Relaxed structures from a DFT study of randomly placed In atoms on Ru sites in RuAl (Pm-3m); 2.8 per 100 lattice sites, or 6% of the Ru sites

They can include metastable forms, forms that only their symmetry keeps from distorting, and reference structures, such as a clean host or a free molecule. Many lattices were held, and may come from another functional. Learned potentials proposed many of the starting structures, and made any amorphous part.

A periodic cell (106 Al, 6 In and 100 Ru atoms), relaxed in PBEsol with the lattice free:
212
Lattice="-0.0022 -11.9997 5.9902 2.9929 -6.001 -11.9835 14.9645 3.0024 2.9949" pbc="T T T"
Al 4.587 -7.359 -10.583
In 2.983 -9.006 -9.082
In 9.032 -5.959 -9.059
Ru 2.962 -6.019 -9.032
Ru 6.074 -5.975 -9.001
Ru 11.892 -6.009 -8.99
Ru 5.87 -8.995 -8.869
Al 7.651 -10.489 -7.684
Al 4.339 -13.608 -7.643
Al 4.404 -10.687 -7.575
Al 16.322 -4.369 -7.601
Al 10.449 -10.501 -7.483
Al 7.481 -7.461 -7.495
Al 13.462 -7.514 -7.5
Al 4.48 -7.207 -7.491
Al 4.49 -4.484 -7.477
Al 13.472 -4.507 -7.482
Al 10.547 -7.628 -7.383
Al 7.38 -4.406 -7.372
Al 10.636 -4.417 -7.376
Ru 3.121 -8.998 -6.074
Ru 2.972 -15.004 -6.005
Ru 5.93 -14.877 -6.016
In 6.046 -12.139 -5.957
Ru 3.056 -12.027 -5.982
Ru 8.889 -12.014 -6.002
Ru 11.953 -11.996 -6.001
Ru 8.872 -9.001 -5.985
Ru 11.991 -9.043 -5.956
Ru 14.947 -9.016 -5.99
Ru 2.894 -5.976 -5.967
Ru 9 -5.984 -6.048
Ru 11.973 -6.05 -6.011
Ru 15.056 -6.014 -6.001
Ru 2.954 -3.024 -6.007
Ru 9.029 -3.029 -6.005
In 5.954 -8.952 -5.929
Ru 6.003 -6.005 -5.937
Ru 5.957 -2.97 -5.95
Ru 12.025 -2.967 -5.95
Ru 14.951 -2.99 -5.921
Al 7.374 -16.376 -4.617
Al 13.412 -4.627 -4.597
Al 16.51 -1.425 -4.587
Al 13.371 -1.349 -4.576
Al 4.491 -16.483 -4.507
Al 10.473 -13.501 -4.495
Al 13.47 -13.448 -4.499
Al 10.454 -10.511 -4.5
Al 13.473 -10.519 -4.487
Al 16.446 -10.504 -4.501
Al 10.476 -7.5 -4.501
Al 13.5 -7.501 -4.492
Al 4.473 -4.468 -4.456
Al 7.508 -4.466 -4.471
Al 10.521 -4.495 -4.491
Al 16.466 -4.488 -4.485
Al 10.481 -1.493 -4.478
Al 4.365 -13.605 -4.365
Al 16.379 -7.602 -4.379
Al 7.617 -7.354 -4.384
Al 4.365 -7.346 -4.369
Al 1.58 -4.365 -4.353
Al 7.632 -13.64 -4.341
Al 4.309 -10.54 -4.314
Al 7.676 -10.519 -4.3
Ru 5.997 -12.013 -3.079
Ru 5.991 -8.987 -3.106
Ru 9.031 -15.138 -2.962
Ru 2.969 -15.019 -2.98
Ru 5.978 -15.003 -2.983
Ru 11.996 -14.976 -2.997
Ru 17.943 -14.972 -3.005
Ru 14.913 -14.949 -3.03
Ru 11.963 -11.997 -2.999
Ru 14.956 -11.987 -2.998
Ru 9.022 -8.965 -2.964
Ru 11.987 -9.004 -3.012
Ru 14.945 -9.029 -2.96
Ru 5.998 -5.96 -2.995
Ru 9.035 -5.95 -2.959
Ru 12.001 -6.014 -3.007
Ru 14.999 -5.939 -2.982
Ru 9.021 -3.002 -2.987
Ru 12.07 -2.992 -2.989
Ru 5.998 -2.894 -2.984
Ru 2.94 -12.04 -2.943
Ru 9.026 -12.047 -2.947
Ru 2.99 -9.009 -2.934
Ru 2.95 -5.955 -2.931
Ru 3.007 -2.959 -2.929
In 14.911 -2.956 -2.932
Al 4.495 -13.5 -1.488
Al 7.481 -13.521 -1.488
Al 10.502 -13.531 -1.488
Al 13.466 -13.474 -1.488
Al 16.428 -13.487 -1.514
Al 1.461 -10.518 -1.49
Al 4.522 -10.528 -1.505
Al 7.474 -10.509 -1.516
Al 10.487 -10.483 -1.52
Al 13.453 -10.503 -1.495
Al 16.454 -10.512 -1.494
Al 1.442 -7.485 -1.512
Al 4.533 -7.496 -1.527
Al 7.473 -7.48 -1.528
Al 10.522 -7.481 -1.518
Al 13.472 -7.501 -1.496
Al 16.472 -7.505 -1.502
Al 1.439 -4.493 -1.475
Al 4.512 -4.48 -1.491
Al 7.48 -4.48 -1.509
Al 10.543 -4.505 -1.512
Al 1.478 -1.475 -1.484
Al 10.493 -1.491 -1.512
Al 13.361 -4.624 -1.38
Al 16.564 -4.605 -1.402
Al 4.414 -1.584 -1.366
Al 7.594 -1.607 -1.396
Al 13.333 -1.359 -1.36
Ru 2.954 -8.969 -0.065
Ru 9.022 -8.958 -0.06
Ru 14.943 -2.99 -0.074
Ru 2.973 -12.004 -0.013
Ru 8.998 -12.004 -0.024
Ru 11.929 -11.958 -0.026
Ru 14.951 -11.985 -0.006
Ru 5.997 -9.003 -0.048
Ru 11.971 -9.001 0.007
Ru 14.953 -9.01 -0.001
Ru 11.947 -6.05 0.046
Ru 3.031 -6.041 -0.035
Ru 5.993 -5.998 -0.005
Ru 8.985 -6.004 -0.026
Ru 14.965 -6.019 0
Ru 2.926 -3.054 0.028
Ru 9.059 -3.068 -0.015
Ru 5.987 -3.013 0.016
Ru 11.963 -2.999 0.023
Ru 3.01 0.041 -0.037
Ru 5.998 0.008 0.003
Ru 9.003 0.003 -0.013
Ru 14.947 0.031 0.035
Ru 5.99 -12.004 0.052
Ru 11.923 0.053 0.053
Al 7.611 -10.408 1.346
Al 4.365 -13.581 1.408
Al 7.607 -13.599 1.397
Al 4.382 -10.401 1.357
Al 1.596 -4.67 1.421
Al 4.373 -1.599 1.411
Al 7.612 -1.609 1.37
Al 1.492 -13.497 1.518
Al 1.501 -10.516 1.485
Al 10.454 -10.495 1.498
Al 13.464 -10.505 1.507
Al 16.417 -10.524 1.523
Al 1.486 -7.508 1.48
Al 4.508 -7.53 1.474
Al 7.498 -7.52 1.46
Al 10.457 -7.512 1.511
Al 13.478 -7.52 1.505
Al 4.477 -4.508 1.507
Al 7.493 -4.501 1.486
Al 10.459 -4.546 1.505
Al 13.474 -4.512 1.481
Al 10.453 -1.495 1.512
Al 13.458 -1.488 1.506
Al 10.448 1.517 1.522
Al 13.464 1.518 1.524
Ru 6.032 -9.136 2.931
Ru 6.026 -6.027 2.939
Ru 11.919 -3.046 2.944
Ru 14.939 -12.058 3.029
Ru 3.065 -11.989 2.995
In 5.995 -11.997 2.987
Ru 8.903 -11.995 2.992
Ru 11.945 -11.976 3
Ru 2.977 -9.001 2.959
Ru 8.989 -8.99 2.986
Ru 11.968 -9.006 2.987
Ru 14.952 -9.013 3.006
Ru 8.963 -6.008 2.993
Ru 11.971 -6.009 2.978
Ru 14.951 -6.016 2.999
Ru 8.971 -3.021 3.001
Ru 14.943 -3.018 2.979
Ru 5.992 -2.89 2.96
Ru 11.941 0.008 2.989
Ru 3.014 -6.033 3.069
Ru 14.945 0.006 3.084
Al 4.639 -7.635 4.331
Al 13.323 -1.62 4.355
Al 1.484 -10.489 4.467
Al 10.469 -10.488 4.478
Al 13.454 -10.498 4.508
Al 7.474 -7.501 4.475
Al 10.495 -7.474 4.467
Al 13.44 -7.528 4.474
Al 10.462 -4.516 4.49
Al 13.427 -4.509 4.458
Al 4.4 -10.376 4.569
Al 7.597 -10.396 4.592
Ru 14.906 -6.043 5.928
Ru 14.9 -2.982 5.931
Ru 6.005 -8.992 5.98
Ru 11.963 -8.995 5.996
Ru 14.954 -8.991 5.983
Ru 9.053 -8.917 5.975
Ru 11.967 -5.999 5.977
Al 7.622 -10.378 7.363
Al 13.455 -7.493 7.48

A periodic cell (106 Al, 6 In and 100 Ru atoms), relaxed in PBEsol with the lattice free:
212
Lattice="-3.0044 5.9921 -11.9678 3.0007 -11.9839 -5.9829 -15.0045 -2.9943 -0.0036" pbc="T T T"
Al -10.63 -7.376 -16.593
Al -7.412 -7.362 -16.585
Al -13.487 -7.471 -16.484
Al -7.511 -4.471 -16.496
Al -4.608 -4.358 -16.374
Al -1.369 -4.363 -16.369
Al -4.618 -7.632 -16.341
Ru -2.965 -5.968 -15.111
Ru -11.918 -9.001 -14.977
In -9.026 -8.999 -15.003
Ru -12.01 -5.974 -14.977
Ru -9.054 -6.002 -15.028
Ru -6.03 -5.955 -15.005
Ru 0.072 -5.961 -15.01
Ru -15.009 -3.009 -14.958
Ru -12.001 -2.995 -14.964
Ru -9.013 -3 -14.972
Ru -2.994 -2.987 -14.959
Ru -14.96 -5.947 -14.935
Ru -6.041 -2.964 -14.938
Al -4.479 -7.305 -13.658
Al -1.37 -7.355 -13.594
Al -13.487 -10.486 -13.466
Al -13.486 -7.51 -13.494
Al -7.548 -7.219 -13.494
Al -13.506 -4.469 -13.455
Al -10.503 -4.481 -13.471
Al -7.527 -4.472 -13.467
Al -4.497 -4.521 -13.501
Al -1.486 -4.512 -13.495
Al -16.523 -1.538 -13.477
Al -13.52 -1.516 -13.479
Al -10.499 -1.517 -13.472
Al -7.508 -1.51 -13.46
Al -4.499 -1.511 -13.47
Al -1.505 -1.505 -13.451
Al -7.501 1.504 -13.461
Al -4.492 1.506 -13.48
Al -10.631 -10.593 -13.366
Al -10.583 -7.397 -13.395
Ru -8.93 -8.978 -12.082
Ru -12.02 0.052 -12.052
Ru -12.002 -8.975 -11.969
In -6.083 -8.976 -11.955
In -2.907 -8.988 -11.972
Ru -5.954 -6.072 -11.973
Ru -2.975 -6.078 -11.988
Ru -15.004 -6.006 -11.993
Ru -12.041 -6.015 -12.005
Ru -9.027 -5.961 -11.969
Ru 0.02 -5.971 -11.973
Ru -3.032 -3.067 -12.014
Ru -12.018 -2.994 -11.99
Ru -5.981 -3.015 -11.993
Ru -15.054 -0.03 -12.041
Ru -8.972 -0.027 -12.017
Ru -5.959 0.035 -12.011
Ru -3.015 -0.021 -11.98
Ru -15.043 2.996 -11.983
Ru -3.026 3.008 -12.004
Ru -0.09 -8.952 -11.926
Ru -15.018 -3.005 -11.895
Ru -9.01 -2.991 -11.89
Ru -12.018 2.993 -11.89
Ru -9.013 2.976 -11.933
Ru -6.002 3.052 -11.94
Al -13.426 -4.584 -10.564
Al -10.63 -4.567 -10.565
Al -7.393 -4.574 -10.583
Al -1.607 -1.641 -10.598
Al -13.433 -1.407 -10.607
Al -10.633 -1.412 -10.6
Al -7.367 -1.416 -10.601
Al -13.654 1.385 -10.6
Al -10.392 1.368 -10.566
Al -1.61 1.582 -10.587
Al -13.513 -10.445 -10.468
Al -10.502 -10.424 -10.473
Al -13.512 -7.469 -10.464
Al -10.501 -7.469 -10.476
Al -4.497 -4.496 -10.465
Al -1.49 -4.486 -10.473
Al -4.485 -1.529 -10.49
Al -16.5 1.483 -10.489
Al -7.492 1.478 -10.468
Al -4.485 1.496 -10.467
Al -7.645 -7.341 -10.358
Al -4.394 4.377 -10.37
Al -4.506 -10.663 -10.278
Al -7.619 -10.584 -10.329
Al -4.494 -7.283 -10.299
Al -1.373 -7.328 -10.343
Ru -6.015 -8.969 -9.079
Ru -3.011 -8.95 -9.113
Ru -11.969 -11.933 -9.015
Ru -12.011 -8.958 -8.972
Ru 0.022 -8.956 -8.964
Ru -9.013 -8.949 -8.989
Ru -12.015 -5.984 -8.967
Ru -15.016 -5.905 -8.968
In -15.007 -3.003 -8.969
Ru -12.037 -2.98 -8.974
In -9.009 -2.986 -8.969
Ru -6.06 -2.993 -8.966
Ru -3.014 -3.011 -8.971
Ru -9.02 -0.162 -9.002
Ru -15.017 -0.106 -8.98
Ru -2.88 -0.052 -9.001
Ru -12.056 0.042 -9.017
Ru -5.95 -0.037 -9.012
Ru -9.055 -12.015 -8.926
Ru -6.037 -12.026 -8.926
Ru -6.032 -5.946 -8.937
Ru -2.965 -5.94 -8.928
Ru 0.044 -5.924 -8.918
Ru -9.04 -5.84 -8.935
Ru -6.015 2.978 -8.866
Ru -2.967 2.968 -8.947
Ru -9.137 2.957 -8.831
Al -7.515 1.299 -7.664
Al 1.622 -10.366 -7.581
Al -1.596 -10.344 -7.591
Al -4.361 1.356 -7.594
Al -10.542 -13.504 -7.478
Al -13.493 -10.474 -7.473
Al -7.504 -10.451 -7.502
Al -4.499 -10.464 -7.498
Al -10.52 -10.432 -7.501
Al -13.496 -7.463 -7.459
Al -10.501 -7.469 -7.487
Al -7.513 -7.471 -7.489
Al -4.503 -7.492 -7.508
Al -1.487 -7.484 -7.481
Al -4.517 -4.483 -7.463
Al -1.493 -4.466 -7.452
Al -4.49 -1.505 -7.469
Al -10.523 1.226 -7.495
Al -13.407 -4.601 -7.359
Al -10.63 -4.572 -7.351
Al -1.611 -1.627 -7.351
Al -13.428 -1.403 -7.364
Al -10.635 -1.429 -7.364
Al -7.404 -4.567 -7.334
Al -7.363 -1.396 -7.346
Al -1.603 1.586 -7.334
Ru -15.014 -3.012 -6.057
Ru -11.981 -11.952 -5.993
Ru -6.008 -11.957 -6.012
Ru -2.885 -11.951 -6.019
In 0.003 -11.985 -5.981
Ru 2.926 -11.982 -5.993
Ru -9.043 -11.933 -6.044
Ru -11.999 -8.978 -5.979
Ru -9.004 -8.971 -6
Ru -6.005 -8.97 -6.007
Ru -3.012 -8.961 -6.009
Ru 0.009 -9.046 -5.985
Ru -9.011 -5.997 -5.964
Ru -3.002 -6.001 -5.982
Ru -0.001 -6.004 -5.979
Ru -12.015 -2.997 -5.957
Ru -9.004 -2.973 -6.049
Ru -5.983 -2.986 -5.95
Ru 0.001 -3.02 -5.952
Ru -12 -6.056 -5.899
Ru -5.969 -6.03 -5.947
Ru -3.042 -3.041 -5.925
Ru -15.044 -0.014 -5.925
Ru -12.029 0.041 -5.912
Ru -2.995 -0.025 -5.95
Ru -8.985 0.058 -5.943
Ru -5.959 0.129 -5.949
Al -10.493 -10.462 -4.495
Al -7.517 -10.462 -4.524
Al -13.508 -7.543 -4.479
Al -10.481 -7.514 -4.462
Al -7.507 -7.499 -4.487
Al -4.5 -7.505 -4.478
Al -1.499 -7.503 -4.497
Al 1.505 -7.498 -4.49
Al -13.513 -4.485 -4.49
Al -10.491 -4.477 -4.479
Al -7.522 -4.501 -4.5
Al -4.511 -4.524 -4.461
Al -1.501 -4.524 -4.484
Al -13.525 -1.519 -4.487
Al -10.506 -1.505 -4.472
Al -7.5 -1.497 -4.477
Al -4.496 -1.492 -4.453
Al -1.499 -1.507 -4.475
Al -1.517 1.477 -4.461
Al -4.353 1.378 -4.339
Ru -12.009 -5.998 -3
Ru -9.005 -5.992 -2.989
Ru -6.01 -6.004 -2.992
Ru -2.997 -6.006 -2.989
Ru -0.005 -6.016 -2.997
Ru -15.003 -3.001 -3.012
Ru -12.014 -2.992 -2.994
Ru -9.002 -2.997 -2.99
Ru -6.038 -3.039 -3.016
Ru -2.996 -3.023 -2.994
Ru 0.04 -3.043 -3.032
Ru -5.978 -0.039 -2.947
Ru -2.966 -0.033 -2.847
Al -4.595 -1.65 -1.571
Al -1.392 -1.618 -1.608
Al -13.524 -4.482 -1.518
Al -10.526 -4.462 -1.517
Al -7.498 -4.475 -1.501
Al -10.515 -1.525 -1.476
Al -7.502 -1.518 -1.471

A periodic cell (106 Al, 6 In and 100 Ru atoms), relaxed in PBEsol with the lattice free:
212
Lattice="-0.0031 -5.9843 11.9556 -9.0159 8.9784 5.9812 -12.0188 -8.9784 -2.9868" pbc="T T T"
Al -13.559 -7.498 -1.46
Al -10.59 -7.6 -1.4
Ru -9.003 -5.979 -0.112
Ru -12.019 -8.983 0.005
Ru -15.049 -5.981 0.002
Ru -12.031 -5.988 0.003
Ru -9.009 -2.98 -0.019
Ru -0.033 -0.017 0.026
Ru -5.952 -2.949 0.05
Al -7.515 -4.477 1.45
Al -13.543 -7.492 1.493
Al -10.488 -7.487 1.463
Al -16.542 -4.473 1.483
Al -13.553 -4.48 1.478
Al -10.491 -4.466 1.456
Al -4.469 -4.474 1.493
Al -13.536 -1.489 1.519
Al -10.518 -1.499 1.504
Al -7.52 -1.493 1.484
Al -4.483 -1.479 1.536
Al -1.527 -1.499 1.529
Al -4.501 1.503 1.505
Al -16.43 -1.596 1.605
Ru -15.072 -6.032 2.945
Ru -8.978 -6.008 2.903
Ru -6.006 -5.991 2.884
Ru -12.015 -5.922 2.902
Ru -18.023 0.1 2.89
Ru -12.004 -8.959 2.964
Ru -18.033 -2.99 3.005
Ru -15.01 -3.037 3.019
Ru -9.002 -2.992 2.965
Ru -6.023 -2.992 2.975
Ru -15.031 0.026 2.976
Ru -12.007 0.006 2.982
Ru -8.988 0.044 2.95
Ru -6.063 0.045 2.952
Ru -3.026 0.005 3.021
Ru -9.038 3.001 2.994
Ru -6.031 3.006 2.991
Ru -9.005 -8.984 3.068
Ru -12.017 -3.003 3.058
Ru -3.009 -2.994 3.085
Al -10.605 -10.571 4.368
Al -13.419 -7.376 4.358
Al -10.606 -7.361 4.35
Al -7.418 -7.358 4.372
Al -13.638 -4.625 4.399
Al -10.376 -4.596 4.364
Al -4.62 -4.601 4.365
Al -13.604 -1.417 4.379
Al -10.397 -1.405 4.367
Al -4.642 -1.391 4.392
Al -1.433 -1.389 4.398
Al -13.297 -10.437 4.479
Al -16.525 -4.506 4.504
Al -7.531 -4.513 4.46
Al -19.518 -1.498 4.484
Al -16.52 -1.509 4.485
Al -7.533 -1.508 4.474
Al -13.481 1.46 4.517
Al -10.52 1.489 4.488
Al -7.535 1.522 4.485
Al -4.545 1.485 4.475
Al -13.477 4.513 4.519
Al -10.538 4.487 4.487
Al -7.539 4.519 4.473
Al -16.419 1.381 4.594
Ru -6.007 -3.033 5.939
Ru -0.108 -3.022 5.896
Ru -6.056 3.046 5.937
Ru -12.035 -11.965 5.977
In -9.017 -8.972 5.966
In -15.044 -8.949 5.992
Ru -11.997 -8.897 5.977
Ru -15.039 -6.108 5.974
Ru -9.01 -6.092 5.976
Ru -6.01 -5.984 5.979
Ru -12.005 -5.894 5.97
Ru -18.013 -2.996 5.991
Ru -14.95 -3.013 5.976
In -11.988 -3.012 5.975
Ru -9.081 -3.014 5.972
In -3.031 -3.008 5.967
Ru -14.988 -0.052 6.002
Ru -11.994 -0.096 5.974
Ru -18.021 -0.023 5.97
Ru -9.013 0 5.971
Ru -6.054 0.007 5.958
Ru -14.992 2.989 5.978
Ru -12.002 2.983 5.979
Ru -9.029 3.004 5.98
Ru -9.065 5.946 6.03
Ru -12.003 5.987 6.006
Ru -3.031 -0.093 6.089
Al -16.533 1.46 7.425
Al -7.501 1.495 7.444
Al -4.653 1.588 7.36
Al -10.759 -10.465 7.491
Al -4.489 -7.455 7.476
Al -13.627 -4.618 7.545
Al -16.529 -4.504 7.475
Al -7.526 -4.516 7.47
Al -19.511 -1.498 7.474
Al -16.528 -1.505 7.48
Al -7.54 -1.511 7.465
Al -4.794 -1.498 7.474
Al -13.49 1.466 7.45
Al -10.514 1.474 7.46
Al -10.536 4.474 7.508
Al -7.504 4.501 7.488
Al -13.446 -10.581 7.567
Al -16.668 -7.361 7.603
Al -13.41 -7.362 7.582
Al -10.609 -7.376 7.603
Al -7.386 -7.402 7.583
Al -10.378 -4.605 7.578
Al -4.619 -4.577 7.586
Al -1.421 -4.595 7.584
Al -13.578 -1.397 7.576
Al -10.392 -1.401 7.583
Ru -15.018 -9.005 8.839
Ru -9 -9.078 8.866
Ru -14.972 -2.996 8.912
Ru -12.011 -3.005 8.886
Ru -3.014 -2.875 8.861
Ru -8.977 2.943 8.924
Ru -12.023 2.975 8.946
In -9.004 -11.955 8.996
Ru -12.041 -8.968 8.991
Ru -5.96 -8.964 8.989
Ru -15.053 -6.006 9.01
Ru -8.973 -6.039 9.02
Ru -3.004 -5.969 8.983
Ru -12.011 -5.925 9.045
Ru -18.031 -2.998 8.986
Ru -9.003 -3.002 8.977
Ru -6.048 -3.013 8.983
Ru -15.03 0.033 8.989
Ru -11.998 0.011 8.975
Ru -8.976 0.035 9.008
Ru -6.014 0.035 9.009
Ru -6.024 2.996 8.976
Ru -9.002 5.987 8.965
Ru -12.012 -11.991 9.067
Ru -18.062 -5.951 9.124
Ru -6.001 -5.985 9.06
Al -10.427 4.354 10.328
Al -16.442 -7.624 10.366
Al -19.651 -4.374 10.383
Al -16.423 -4.367 10.393
Al -16.418 -1.591 10.368
Al -13.493 -1.487 10.441
Al -10.542 -1.516 10.435
Al -13.557 -10.453 10.483
Al -13.532 -7.495 10.463
Al -10.519 -7.496 10.475
Al -7.501 -7.511 10.491
Al -4.47 -7.474 10.486
Al -13.523 -4.471 10.477
Al -10.498 -4.468 10.483
Al -7.534 -4.492 10.491
Al -4.486 -4.462 10.474
Al -1.535 -4.489 10.463
Al -7.519 -1.513 10.474
Al -13.503 1.526 10.453
Al -10.532 1.514 10.467
Al -7.512 1.527 10.516
Al -7.501 4.475 10.46
Al -10.629 -10.348 10.574
Al -7.381 -10.349 10.565
Al -4.629 -1.615 10.55
Ru -15.067 -6.015 11.934
Ru -14.975 -2.967 11.944
Ru -15.028 0.043 11.919
Ru -9.078 -0.043 11.922
Ru -15.037 -8.977 11.957
Ru -12.06 -8.937 12.008
In -18.037 -5.989 11.959
Ru -12.021 -5.984 11.96
Ru -9.03 -5.986 11.968
Ru -6.005 -5.979 11.969
Ru -3.013 -5.983 11.975
Ru -12.016 -2.981 11.953
Ru -9.028 -2.976 11.969
Ru -6.048 -3.022 12.002
Ru -3.014 -2.996 11.958
Ru -12.024 0.012 11.952
Ru -6.035 -0.022 11.96
Ru -9.031 2.992 11.957
Ru -12.029 3.083 11.96
Ru -18.027 -2.951 12.082
Al -7.639 1.369 13.342
Al -13.498 -4.491 13.438
Al -10.535 -4.475 13.44
Al -7.542 -4.461 13.437
Al -16.28 -4.442 13.433
Al -4.516 -1.491 13.448
Al -10.546 1.5 13.438
Al -19.781 -4.487 13.477
Al -16.249 -1.485 13.463
Al -13.486 -1.473 13.452
Al -10.548 -1.491 13.458
Al -7.534 -1.483 13.466
Ru -14.978 -2.99 15.023
Ru -12.021 -2.993 14.951
Ru -12.013 0.018 14.955
Ru -9.045 -0.004 14.953
Ru -6.031 0.075 14.954
Ru -8.952 2.931 14.95
Al -10.531 1.499 16.459
Al -7.625 1.388 16.577
